Computed values

VSe [Cmcm, No. 63] (under an applied pressure of 4 GPa) was studied in mBJ, where its net magnetic moment equals 0.00 μB/atom.